r2SCAN gives sodium palladium nickel hydride (Na2PdNiH6) (P-3m1) (remark: doubtful) a ν_VRH of 0.323. rev-vdW-DF2 gives L12 AgCu3 (Pm-3m) a ν_VRH of 0.349, a speed of sound (longitudinal, polycrystalline) of 4.516 km s⁻¹, a transverse sound velocity vt of the polycrystalline aggregate of 2.173 km s⁻¹ and a Debye temperature from elastic wave velocities of 308.1 K. PBEsol predicts that SrMnSeO6 (P312) has a ν_VRH of 0.293, a speed of sound (longitudinal, polycrystalline) of 6.369 km s⁻¹, a transverse sound velocity vt of the polycrystalline aggregate of 3.445 km s⁻¹ and a Debye temperature from elastic wave velocities of 493.1 K. PBEsol predicts that B3 MgSe has a ν_VRH of 0.358, a speed of sound (longitudinal, polycrystalline) of 4.558 km s⁻¹, a transverse sound velocity vt of the polycrystalline aggregate of 2.144 km s⁻¹ and a Debye temperature from elastic wave velocities of 242.0 K. HSE06 predicts that hafnium aluminum nitride (Hf7AlN2) (Fm-3m) has a ν_VRH of 0.324, a speed of sound (longitudinal, polycrystalline) of 4.450 km s⁻¹, a transverse sound velocity vt of the polycrystalline aggregate of 2.269 km s⁻¹ and a Debye temperature from elastic wave velocities of 290.2 K. PBEsol predicts that Mg5NbO6 (C2/m) has a ν_VRH of 0.271, a speed of sound (longitudinal, polycrystalline) of 7.961 km s⁻¹, a transverse sound velocity vt of the polycrystalline aggregate of 4.465 km s⁻¹ and a Debye temperature from elastic wave velocities of 692.5 K. r2SCAN gives TaIrCu4 (F-43m) a ν_VRH of 0.316, a speed of sound (longitudinal, polycrystalline) of 5.142 km s⁻¹, a transverse sound velocity vt of the polycrystalline aggregate of 2.669 km s⁻¹ and a Debye temperature from elastic wave velocities of 382.6 K. r2SCAN predicts that TiOF2 (Cmmm) (using the NbOF2 cell parameters) (remark: doubtful: two programs disagree under PBEsol) has a ν_VRH of 0.178.